DFT results

Within rev-vdW-DF2, PF3-precovered Rh(111) (3.0 PF3 per nm²) with adsorbed H2O (cell cross-section 1.01 nm^2) (remark: this method missed its lab check on clean surfaces) is found to have an energy of adsorption (negative = exothermic) of -0.58 eV and a ΔE_ads relative to the clean surface (positive = weaker adsorption) of -0.08 eV.
CH3CH2I* → C2H5* + I* on Ru(0001) already carrying 9.8 × 10¹⁴ CO/cm² (cell cross-section 1.02 nm^2) was studied in rev-vdW-DF2, where its stretched C-I bond length in the TS geometry (bond breaking) equals 3.28 Å, its rigid-slab imaginary frequency at the first-order saddle point, given as a positive number equals 34 cm⁻¹, its net Bader charge on the adsorbate in the activated complex equals 0.38 e and its ΔZPE‡ (forward) equals -0.06 eV.
Within r²SCAN ΔSCF, a phosphorus–gallium defect pair (P_Si–Ga_Si) in 4H-SiC (4H polytype, charge 0, on the Si site with 4 C at 1.89 to 1.90 Å and the Si site with 4 C at 1.88 to 1.89 Å, atom: C with 1 P at 1.78 Å, 2 Si at 1.88 Å and 1 Ga at 2.03 Å, 1.8 Å from the defect) (remark: such values missed their lab check) is found to have a carbon 1s core-electron binding energy minus its value at the same site in the defect-free lattice of 0.24 eV, a C 1s XPS chemical shift vs. the mean of all carbon sites in the defect-free crystal of 0.26 eV, a C 1s BE shift due to initial-state effects, relative to the same lattice site in the pristine bulk of 0.33 eV and a final-state relaxation contribution to the C 1s BE shift from the perfect-lattice value at the same site of -0.09 eV.
Within ωB97M-V/SMD//B3LYP-D4, the aqueous-phase hydrolysis of the Si-O linkage by water in the Si(OH)F2-OSiH3 cluster representing SiO2 (1 extra explicit H2O, pure water, associative mechanism) (remark: this method missed its lab check) is found to have an electronic energy ΔE of the prereaction complex referenced to the free reactants of -31.7 kJ/mol, an electronic energy of the first saddle point (Si–O bond formation) measured from the separated reactants of -17.2 kJ/mol, an electronic energy of formation of the first intermediate (adduct) from the isolated reactants of -25.3 kJ/mol, an electronic energy ΔE of the second TS (transfer of H) measured from the separated reactants of 10.7 kJ/mol, an electronic energy of the second intermediate (adduct) relative to the isolated reactants of 4.1 kJ/mol and an electronic energy of the third transition state (hydrogen transfer) with respect to the separated reactants of 3.7 kJ/mol.
the surface reaction AlH(N(CH3)2)(ads) → AlH(ads) + N(CH3)2(ads) on NiAl(100) with Al termination was studied in RPBE//rev-vdW-DF2, where its Ea from the adsorbed reactant equals 0.67 eV.
The reaction Ge-S + H2 → Ge-H + H-S of one molecule with one Ge-S bond in GeS2 glass (single reaction site picked for a low TS: breaking bond 2.25 Å, first shell of attacked Ge 4 S, first shell of leaving S 2 Ge, angle at leaving atom 104°) was studied in r²SCAN+rVV10 (remark: barely checked against measurements; a learned potential made the glass; other bonds change too; probably about 0.2 eV too low, to judge by coupled cluster on molecules; the highest of 2 saddles; the molecule is no longer intact at the start; a higher saddle may lie on the way), where its activation energy relative to the molecule's lowest-energy state next to the bond equals 0.81 eV.
F_O in amorphous In-Ga-Zn-O (In:Ga:Zn = 5:1:6) (O site with Zn–O bonds of 1.99 and 2.12 Å and In–O bonds of 2.05 and 2.31 Å before substitution) was studied in DFT-HSE06 (remark: a learned potential made the glass; not checked against measurements; one site in one model), where its Fermi level, counted upwards from the conduction band minimum, at which the ion takes two electrons and parts into a neutral O vacancy and a distant ion (charge +1) equals 0.71 eV.
the gas-phase oxidative addition Rh(EtCp) + PH3 → RhH(EtCp)(PH2) was studied in collision theory for hard spheres 5 Å across (remark: not checked against measurements; no saddle was found, and the real rate may be far lower; needs a change of spin, so may be far slower; may be far slower at low pressure), where its log10 of the upper limit to the high-pressure rate constant (cm³ molecule⁻¹ s⁻¹) for the singlet pathway at 100 °C equals -9.4, its log10 of the upper limit to the high-pressure rate constant (cm³ molecule⁻¹ s⁻¹) for the singlet pathway at 200 °C equals -9.3, its log10 of the upper limit to the high-pressure rate constant (cm³ molecule⁻¹ s⁻¹) for the singlet pathway at 300 °C equals -9.3 and its log10 of the upper limit to the high-pressure rate constant (cm³ molecule⁻¹ s⁻¹) for the singlet pathway at 400 °C equals -9.3.
A surface Pt atom (bonded to 2 H and 9 Pt; 0.1 Å above the adsorbate-free surface's top heavy atom; one of 2 alike) beside reacted Si2H6 (split into 2 × SiH (on Pt) and 4 × H (on Pt)) on Pt(111) (clean surface) (surface concentration Γ = 0.94 nm⁻²) was studied in RPBE ΔSCF on r²SCAN+rVV10 geometries (remark: its lab check passed, but had no case like this; other products may be lower), where its binding energy of the Pt 4f7/2 photoemission line (zero at the Fermi level, calibrated using one measured line) equals 70.99 eV and its platinum 4f7/2 core-electron binding energy shift (ΔCEBE) from the same level in the substrate equals -0.07 eV.
the second transition state in the aqueous cleavage of the Ti-N bond of TiF3-NHTi(OH)3 (a cluster model of the oxidised surface of a nitride of Ti) by HF with H3O⁺ (3 further explicit waters, etchant at 1 mol/L, its parts already together, a path on which the metal first binds the new group; at this point: H transfer) was studied in ωB97M-V/SMD//B3LYP-D4, where its Wiberg bond index of the Ti–N bond to the leaving group equals 0.41, its q_IAO(central Ti) equals 1.60 e and its intrinsic atomic orbital (IAO) charge of the departing nitrogen equals -0.91 e.
Within RPBE//r²SCAN+rVV10, the reaction O-H* + Zr(OMe)4 → O-Zr(OMe)3* + MeOH (first ligand exchange) on α-Al2O3(0001) bearing 15.3 bridging OH per nm² (hydroxylated) (slab area 1.37 nm² per cell) (remark: r2SCAN+rVV10 missed its lab check on barriers) is found to have an intrinsic activation energy (adsorbed state to transition state) of 0.34 eV, a barrier height measured from the separated reactants of 0.62 eV, a ΔE‡_rev (adsorbed products → TS) of 0.62 eV and an effective activation barrier E_eff (maximum height of any state above any preceding state, desorption included) of 0.62 eV.
An ordered monolayer of the carboxylic acid C12H24O2 (R-COOH → RCOO* + H*, R = undecyl, H* on a surface anion) on uncoated wurtzite-phase ZnO (10-10) (packing density 3.98 molecules/nm², 2 per supercell) was studied in r²SCAN+rVV10 on rev-vdW-DF2 geometries (remark: this kind of calculation missed its lab check; such changes were mostly too negative), where its coating-induced work function change Δφ from the vacuum level shift under flat-band conditions equals -0.61 eV.